AlGa2PAs2 (I-4m2)
functional: PET-OMat-S (machine-learned potential)
atomic volume: 23 Å3/atom

Nb2ZrN3 (P-3m1)
functional: PET-OMat-S (machine-learned potential)
atomic volume: 11 Å3/atom

ordered Pd2Ge0.75Si0.25 (Pmm2)
functional: DFT (PBEsol)
atomic volume: 14 Å3/atom

ordered Rb0.5Na0.5Au3S2 (Cm)
functional: DFT (PBE)
atomic volume: 27 Å3/atom

SbAlPAs (P3m1)
functional: DFT (PBEsol)
atomic volume: 27 Å3/atom

TeO2Se (P4/mmm)
functional: DFT (PBE)
atomic volume: 21 Å3/atom

SnSi5C6 (Cm)
functional: MACE-MPA-0 (machine-learned potential)
atomic volume: 11 Å3/atom

Ge2Si (I-4m2), (110) biaxial strain, ε = -1%
functional: Tersoff (force field)
atomic volume: 21 Å3/atom